Within one-shot HSE06 on r²SCAN+rVV10 orbitals and geometries, a freestanding ZrO2 membrane with (110) faces and 7 cation layers, derived from the monoclinic P21/c polymorph (clean surface) (remark: not checked against measurements; the k-mesh can miss a band edge) is found to have an electron affinity Eea of the termination with the higher vacuum energy, using the bulk conduction band edge of 1.60 eV and an EA (bulk band edge, lower-vacuum-level surface) of 1.53 eV.

an isolated slab with 6 metal-atom layers built from bulk antipolar Pbca HfO2 in the (100) orientation (Miller indices referred to a 10.0 × 5.2 × 5.0 Å cell, 4 H2O adsorbed per 26 Å² surface cell on each side) was studied in one-shot HSE06 on r²SCAN+rVV10 orbitals and geometries (remark: not checked against measurements; some molecules are loosely bound and turn easily; sensitive to the arrangement of H; the k-mesh can miss a band edge), where its average bulk-based EA of the two surfaces equals 2.52 eV.

Within one-shot HSE06 on r²SCAN+rVV10 orbitals and geometries, a freestanding Hf0.5Zr0.5O2 membrane with (001) faces and 6 cation layers, derived from the monoclinic P21/c polymorph (alternating Hf and Zr planes, 3 H2O adsorbed per 27 Å² cell on each surface) (remark: not checked against measurements; some molecules are loosely bound and turn easily; sensitive to the arrangement of H; the k-mesh can miss a band edge) is found to have an electron affinity Eea of the termination with the higher vacuum energy, using the bulk conduction band edge of 1.20 eV and an EA (bulk band edge, lower-vacuum-level surface) of 0.95 eV.